Calculated properties

monoclinic HfO2 (space group P21/c), Ba on Hf's site next to a vacancy of O, charge -1, spin 1/2, on the O site with 3 Hf at a mean 2.08 Å, about C1 symmetry, nucleus: Hf with 6 O at 1.99 to 2.24 Å, 3.59 Å from the atom with the most spin by r²SCAN on HSE06 geometries (remark: hardly checked against measurements for such a metal; the orbital term is left out, and may be large; the isotropic part lacks core polarization) => ¹⁷⁷Hf isotropic hyperfine parameter a_iso 128 MHz, axial part (A∥ − A_iso)/2 of the ¹⁷⁷Hf hyperfine tensor 11.2 MHz